{"formula": "amorphous SiO2 with 4.1 OH per nm²", "case": "reaction O-H* + Ru(EtCp)(NC4H4) → O-Ru(EtCp)* + pyrrole (Ru(EtCp)(NC4H4) = (ethylcyclopentadienyl)(pyrrolyl)ruthenium) at a full inhibitor layer of bis(dimethylamino)dimethylsilane (bound by SiMe2(NMe2)2 + H* → SiC4H12N* + C2H7N; 2.1 per nm²), less one molecule per cell,, 1.45 nm² cell, gas at 10 Pa", "xc": "transition-state theory on ωB97M-V//r2SCAN+rVV10", "remark": "not checked against measurements; one patch of a glass that a learned potential made; the reference layer relaxed to a lower form; the slab has a lower form; with estimated vibrations", "Arrhenius activation energy of desorption of the gaseous product (250 °C) [eV]": 1.06, "log10 of the rate constant of desorption of the gaseous product in s⁻¹ (250 °C)": 7.4}
{"formula": "amorphous Si3N4 with 4.3 NH2 and 4.3 NH per nm²", "case": "reaction N-H* + SiMe(NMe2)3 → N-SiMe(NMe2)2* + HNMe2 (SiMe(NMe2)3 = tris(dimethylamino)(methyl)silane), 1.16 nm² cell, gas at 10 Pa", "xc": "transition-state theory on ωB97M-V//r2SCAN+rVV10", "remark": "not checked against measurements; its edge-sharing tetrahedra may be unusually reactive; one patch of a glass that a learned potential made; the slab has a lower form", "Arrhenius activation energy of desorption of the gaseous product (250 °C) [eV]": 0.40, "log10 of the rate constant of desorption of the gaseous product in s⁻¹ (250 °C)": 12.3}